Calculated properties

Crystal & Theory & Remark & Ea for hopping along the fast-diffusion direction [eV] & Exchange diffusion barrier with a surface atom [eV] \\
\hline
Ru monomer on a monolayer of Pd strained pseudomorphically to Cu(111) & r2SCAN+rVV10 & not checked against measurements; a lower site may have been missed; the adatom is metastable, as it's lower once it enters or rearranges the surface; it may sink or react before it hops; the adatom is partly embedded, or the surface buckles under it; the added element's arrangement is assumed & 0.230 & 0.654 \\